Within PBEsol, the barium strontium bismuth sulfide BaSrBi2S5 (Cm) is found to have an average volume per atom of 28.6 A^3/atom. Within HSE06+D3(BJ), Ti4S5Te3 (P3m1) (+2.4% uniaxial strain along [11-20]) is found to have a theoretical bandgap of 0.00 eV.